First-principles data

Crystal	Space group	System	Theory	Result
monoclinic ZnCd5S5Se	#8	As_S (site 1 of 5), 10% As substitution	DD-PBE0	calculated energy separation between the highest filled and lowest empty states 0.000 eV
trigonal RuPbTeO6	#149	neutral Li_i, cell size N_atoms = 27	BEEF-vdW	calculated energy separation between the highest filled and lowest empty states 0.000 eV
Ge3P4	P-43m	neutral Ge-on-P antisite, 28-atom cell	r²SCAN	calculated energy separation between the highest filled and lowest empty states 0.000 eV
hexagonal MoW2SnS8	#187	Re_Mo, 1/4 substitution	r2SCAN+D3(BJ)	calculated energy separation between the highest filled and lowest empty states 0.000 eV
GaAl5N4P2	P3m1	neutral Al-on-P antisite (next to 4 Al), 36-atom cell	AM05	calculated energy separation between the highest filled and lowest empty states 0.000 eV
VS2N3Br2	P-1	neutral Br vacancy (1-fold site), 32-atom cell	LDA	calculated energy separation between the highest filled and lowest empty states 0.000 eV
trigonal Al5InP3Sb3	#156	neutral v_P (site 1 of 3), cell size N_atoms = 48	vdW-DF-cx	calculated energy separation between the highest filled and lowest empty states 0.000 eV
orthorhombic VZn2O4	#74	Ga_Zn (6-fold site), 1/8 substitution	HSE06	calculated energy separation between the highest filled and lowest empty states 0.000 eV; net μ_spin per cell 5 μ_B; maximum atom-resolved spin moment 1.060 μ_B
half-Heusler GaLiSi	-	Zn_Ga, 1/16 substitution	LDA	calculated energy separation between the highest filled and lowest empty states 0.000 eV
hexagonal LuFrS2	#194	Hf_Lu, 1/8 substitution	DSH	calculated energy separation between the highest filled and lowest empty states 0.000 eV
SrBeF4	P21/c	Cu substituting for Be, 1 in 8	r2SCAN+D3(BJ)-ATM	calculated energy separation between the highest filled and lowest empty states 1.555 eV
rhombohedral AlIn3Sc4N8	#160	Hf_Sc (site 1 of 4), 8.33% Hf substitution	HSE06	calculated energy separation between the highest filled and lowest empty states 0.000 eV